{"formula": "PtF6/H2O thermal ALD process for Pt on Pt(111)", "case": "doses: 10 Pa for 2 s then 100 Pa for 10 s, with 5 s purges", "xc": "a mean-field microkinetic model on r²SCAN+rVV10//rev-vdW-DF2 (worse than guessing on published processes)", "remark": "this model missed its lab check; saturation is unsure, as dense layers rebuild the surface; no growth of Pt; that may be false, as this functional puts deposition too far uphill", "net growth per cycle (GPC) of Pt at 300 °C [atoms/nm²]": 0.00}